Simulation summary

Nb₂CS₂ (R3̄m, No. 166) by rev-vdW-DF2 → density of electronic states g(E) within roughly 0.2 eV on either side of the Fermi level 0.313 states/eV per atom
ordered Ta₀.₂₅Nb₀.₇₅Ru, (010) thin film, film thickness ~12 Å, plane indexed on the ordered lattice, V replacing the outermost Nb atoms by PBEsol → density of electronic states g(E) within roughly 0.2 eV on either side of the Fermi level 0.854 states/eV per atom
(100)-oriented TiGeSb surface (P4/nmm, No. 129), 3.7 Å thick layer by PBE → density of electronic states g(E) within roughly 0.2 eV on either side of the Fermi level 0.860 states/eV per atom
(101̄0)-oriented CoCu surface (P3̄m1, No. 164), 8.6 Å thick layer by PBEsol → density of electronic states g(E) within roughly 0.2 eV on either side of the Fermi level 0.694 states/eV per atom, spin polarisation near the Fermi level -50.73 %, largest local spin magnetic moment μ_spin 1.703 μB